amorphous Si–N (50 at.% Si and 50 at.% N, mass density 2.854 g cm⁻³) was studied in DFT (r2SCAN) (remark: a learned potential made the glass), where its total dielectric constant (electronic + ionic) equals 9.96.